crystal & space group & functional & bulk modulus K [GPa] & expt. \\
\hline
Rb8Hg2In5VTe16 & P-42m & r2SCAN+rVV10 & 21 & - \\
ordered In0.5Ga0.5Te0.5Se0.5 & P-6m2 & r2SCAN+rVV10 & 27 & - \\
Hf6N2Po & C2221 & DFT-r2SCAN & 144 & - \\
palladium gallium arsenide (Pd7GaAs2) & I4/mmm & DFT-r2SCAN & 160 & - \\
Fe3Al2CO2 & P-3m1 & DFT-r2SCAN & 171 & - \\
hafnium zirconium carbide (Hf2ZrC3) & Immm & DFT-r2SCAN & 241 & - \\
Ni3GeSi5 & P3m1 & DFT-r2SCAN & 154 & - \\
lithium beryllium gallium arsenide (LiBeGa3As4) & I222 & DFT-r2SCAN & 70 & - \\
PbMgTeO6 & P-31c & r2SCAN+rVV10 & 122 & - \\
tantalum gallium carbide (Ta4Ga2C3) & P63/mmc & DFT-r2SCAN & 218 & - \\
CuMg8Hg2MoTe12 & P1 & r2SCAN+rVV10 & 40 & - \\
ScPtIn intermetallic & P-62m & DFT-r2SCAN & 120 & - \\
Ni5Cu7 intermetallic & Cmmm & DFT-r2SCAN & 187 & - \\
BaZrGe3O9 & P-6c2 & DFT-r2SCAN & 96 & - \\
Sc2Ge3Br & Cmcm & r2SCAN+rVV10 & 51 & - \\
PrAsS & Pnma & r2SCAN+rVV10 & 77 & - \\
SiO2 & C2/m & DFT-r2SCAN & 34 & SiO2 (amorphous): bulk modulus 37.8 GPa (298 K) \\
nickel gallium antimonide (Ni3Ga4Sb) & R3m & DFT-r2SCAN & 117 & - \\
titanium indium boride (TiInB) & P-6m2 & DFT-PBEsol & 129 & - \\
potassium tungsten oxide (K4W3O10) & I4/mmm & DFT-r2SCAN & 134 & - \\
Y6IrAl intermetallic & Pmc21 & DFT-r2SCAN & 54 & - \\
NaTl3Cr2V2Cl12 & P1 & DFT-r2SCAN & 15 & - \\
Cs2Ca6Ag2SnSb3 & P4mm & r2SCAN+rVV10 & 28 & - \\
BiAsS3 & P21/c & r2SCAN+D4 & 22 & - \\
lanthanum titanium tantalum oxide (LaTiTaO6) & P312 & DFT-r2SCAN & 150 & - \\
full-Heusler Ru2VSi & - & DFT-r2SCAN & 274 & - \\
tungsten chromium technetium silicide (W3CrTc8Si4) & Pm-3m & DFT-r2SCAN & 288 & - \\
Ir3PtSn4 intermetallic & P63/mmc & DFT-r2SCAN & 165 & - \\
ordered Cs0.5K0.5LaThTiO6 & Pmma & DFT-r2SCAN & 66 & - \\
Ni3InSnS2 & R-3m & DFT-r2SCAN & 87 & - \\
ThCr2Si2-type SrCo2Si2 & I4/mmm & DFT-r2SCAN & 82 & - \\
silver niobium oxide (AgNb3O8) & C2/c & DFT-r2SCAN & 124 & - \\